Simulation summary

orthorhombic molybdenum cobalt boride MoCo₂B₄ (#71) by RPBE (remark: not checked against measurements) => (ħω_p,a)² 13.4 eV², squared Drude plasma frequency (ħω_p)² along b 18.5 eV², squared Drude plasma frequency (ħω_p)² along c 10.2 eV²